First-principles data

We ran r2SCAN+rVV10 on a neutral B atom on In's site in bare InN(10$\bar{1}$0) (1.61 nm² cell) and found that its mean length of the B atom's bonds to the host (in the top atomic layer) is 1.52 Å, its mean length of the B atom's bonds to the host (in the second atomic layer) is 1.65 Å, its mean length of the B atom's bonds to the host (in the third atomic layer) is 1.67 Å, its mean length of the B atom's bonds to the host (in the fourth atomic layer) is 1.67 Å and its mean length of the B atom's bonds to the host (in the sixth atomic layer) is 1.68 Å.